an O vacancy near the interface of amorphous SiO2 on amorphous InGaZnO4, 6.3 Å into the amorphous InGaZnO4 from interface 2, total charge 0, reaction: the O vacancy + H2 → 2 H on its cations by r²SCAN + harmonic transition-state theory (remark: one path at one site in one model; the products have a lower arrangement; only H's modes are counted, with one too many at the saddle; no tunnelling; not checked against measurements) -> deuterium kinetic isotope effect (k_H/k_D) for the backward reaction at 125 °C 1.8, deuterium kinetic isotope effect (k_H/k_D) for the backward reaction at 400 °C 1.3
near-interface Si dangling-bond defect backed by one N and two C at nitrided SiO2 on 4H-SiC(11-20), 0.6 Å into the 4H-SiC from interface 1, total charge 0, reaction: Si-F + H2O → Si-OH + HF by r²SCAN + harmonic transition-state theory (remark: one path at one site in one model; an end point may not be fully relaxed; only H's modes are counted, with one too many at the saddle; no tunnelling; not checked against measurements) -> deuterium kinetic isotope effect (k_H/k_D) for the backward reaction at 125 °C 1.9, deuterium kinetic isotope effect (k_H/k_D) for the backward reaction at 400 °C 1.4
an O vacancy near the interface of amorphous HfO2 on amorphous In3GaZn2O8, 0.5 Å into the amorphous In3GaZn2O8 from interface 1, total charge +2, reaction: H in the O vacancy + H on a nearby anion → the vacancy + H2 by r²SCAN + harmonic transition-state theory (remark: one path at one site in one model; only H's modes are counted, with one too many at the saddle; no tunnelling; not checked against measurements) -> deuterium kinetic isotope effect (k_H/k_D) for the backward reaction at 125 °C 1.5, deuterium kinetic isotope effect (k_H/k_D) for the backward reaction at 400 °C 1.4
V_O near the a-HfO2/a-InGaZn4O7 interface, 1.8 Å into the amorphous HfO2 from interface 1, total charge +2, reaction: H in the O vacancy + H on a nearby anion → the vacancy + H2 by r²SCAN + harmonic transition-state theory (remark: one path at one site in one model; may include a change elsewhere in the stack; only H's modes are counted, with one too many at the saddle; no tunnelling; not checked against measurements) -> deuterium kinetic isotope effect (k_H/k_D) for the backward reaction at 125 °C 1.1, deuterium kinetic isotope effect (k_H/k_D) for the backward reaction at 400 °C 1.2
SiO2 on Si(001) (model 3), Si dangling bond (backed by three Si, a model of the Pb1 centre) near the interface, 1.0 Å into the Si from interface 1, total charge +1, reaction: Si-H → bare Si + H in a nearby bond by r²SCAN + harmonic transition-state theory (remark: one path at one site in one model; only H's modes are counted; no tunnelling; the same calculation in HSE06 missed its lab check) -> deuterium kinetic isotope effect (k_H/k_D) for the backward reaction at 125 °C 1.8, deuterium kinetic isotope effect (k_H/k_D) for the backward reaction at 400 °C 1.6
near-interface Ge dangling bond with two Si and one Ge back-bonds at SiO2 on strain-relaxed Si0.5Ge0.5(001), 0.5 Å into the Si0.5Ge0.5 from interface 2, total charge 0, reaction: Ge• + H2 → Ge-H + H by r²SCAN + harmonic transition-state theory (remark: one path at one site in one model; the released atom ends up bonded, not free; only H's modes are counted, with one too many at the saddle; no tunnelling; the same calculation in HSE06 missed its lab check) -> deuterium kinetic isotope effect (k_H/k_D) for the backward reaction at 125 °C 2.1, deuterium kinetic isotope effect (k_H/k_D) for the backward reaction at 400 °C 1.4
threefold-coordinated Ga with a dangling bond, bonded to two As and one O, near the interface of Al2O3 on the cation-terminated In0.5Ga0.5As(001) surface, 0.5 Å into the In0.5Ga0.5As from interface 2, the lower cation-terminated (001) face of In0.5Ga0.5As against Al2O3, total charge 0, reaction: Ga-H + H′2 → Ga-H′ + HH′ by r²SCAN + harmonic transition-state theory (remark: one path at one site in one model; only H's modes are counted; no tunnelling; not checked against measurements) -> deuterium kinetic isotope effect (k_H/k_D) for the backward reaction at 125 °C 2.3, deuterium kinetic isotope effect (k_H/k_D) for the backward reaction at 400 °C 2.0
•Ga≡N3 defect near the Al2O3/Al0.25Ga0.75N(0001) interface, 0.9 Å into the Al0.25Ga0.75N from interface 1, the Ga face, (0001), of Al0.25Ga0.75N against Al2O3, total charge 0, reaction: Ga• + HF → Ga-F + H by r²SCAN + harmonic transition-state theory (remark: one path at one site in one model; the released atom ends up bonded, not free; only H's modes are counted; no tunnelling; not checked against measurements) -> deuterium kinetic isotope effect (k_H/k_D) for the backward reaction at 125 °C 1.3, deuterium kinetic isotope effect (k_H/k_D) for the backward reaction at 400 °C 1.4